Computed values

A surface Rh atom (bonded to H and 9 Rh, and to Si of the adsorbate; 0.1 Å above the adsorbate-free surface's top heavy atom; one of 3 alike) beside reacted SiH3(NiPr2) (split into C6H14NSi (on Rh) and 3 × H (on Rh)) on bare Rh(111) slab (coverage 1.01 per nm²) was studied in RPBE ΔSCF on r2SCAN+rVV10 geometries (remark: its lab check passed, but had no case like this; other products may be lower), where its EB(Rh 3d5/2) (EF = 0, calibrated to one experimental line) equals 307.00 eV and its Rh 3d5/2 binding energy shift relative to the substrate peak equals -0.22 eV.